DFT results

Crystal	Case	Functional	Remark	Ta 4f7/2 binding energy (referenced to the Fermi level, calibrated to one measured line) [eV]
TaN(100) (cubic, clean, distorted)	surface Ta atom (bonded to 5 N, and to O of the adsorbate; 0.5 Å below the adsorbate-free surface's top heavy atom; one of 2 alike) beside intact adsorbed O2, coverage 0.65 per nm²	RPBE ΔSCF on r2SCAN+rVV10 geometries	its lab check passed, but had no case like this; the thin slab distorts; the surface is metastable, as it has a lower form; the slab is probably too thin, so it may be 0.4 eV off; its calibration, in a metal, may not carry over; at best metastable, as a reacted form is lower	23.76